Computed values

* LaScGe (I4/mmm), (101) surface, ending in La over Ge: r2SCAN meta-GGA vacuum work function 2.50 eV
* PtTaTe₅(041) slab (Cmcm), top layer Te, then Te, PtTe (out of PtTe₂), Ta, Te, Te and Te: r2SCAN+rVV10 vacuum work function 4.95 eV
* In₂SbAs(001) slab (P-4m2), top layer Sb, then In: r2SCAN+rVV10 vacuum work function 5.34 eV
* InPd₂Dy₂(100) slab (P4/mbm), top layer a half-occupied layer of In, then Pd: r2SCAN meta-GGA vacuum work function 3.91 eV
* Al₂SiO(110) slab (I-42d), top layer SiO, then Al: r2SCAN meta-GGA vacuum work function 3.87 eV
* Y₆AsP₂Te₃(001) slab (C2/m), top layer a half-occupied layer of Te, then 3 Y: r2SCAN+rVV10 vacuum work function 4.62 eV
* CuNi₃Co₂(100) slab (P4/mmm), top layer a half-occupied layer of Co₂Cu, then 3 Ni: r2SCAN meta-GGA vacuum work function 4.44 eV
* Fe₅Ge(0001) slab (P-3m1), top layer a half-occupied layer of Ge, then Fe: r2SCAN meta-GGA vacuum work function 4.59 eV
* Sc₆S₅(10-1) slab (C2/m), top layer Sc₆S₅, then Sc₆S₅: r2SCAN meta-GGA vacuum work function 2.80 eV
* Ba5Bi2P (C2/c), (100) surface, ending in Ba over Ba and Bi: r2SCAN+rVV10 vacuum work function 2.30 eV
* CuAg₄F₅(310) slab (I4/m), top layer F, then F and Ag: r2SCAN meta-GGA vacuum work function 5.51 eV
* Zr₂Si₂TeSe(001) slab (P4mm), top layer Se, then Zr: r2SCAN meta-GGA vacuum work function 4.84 eV